Simulation summary

crystal, space group, method, ⟨q_Bader⟩(La) [e], ⟨q_Bader⟩(Pt) [e], ⟨q_Bader⟩(Sb) [e]
La₃Pt₈Sb, R3m, r²SCAN, 1.63, -0.63, 0.18